Computed values

1. chalcopyrite AgGaSe2, Cu_Ag defect, 1 out of 10: r²SCAN calculated largest energy gap near the Fermi level 0.730 eV, calculated occupied-unoccupied gap 0.730 eV; vs measured: undoped AgGaSe2 (I-42d): band gap = 1.83 eV (direct)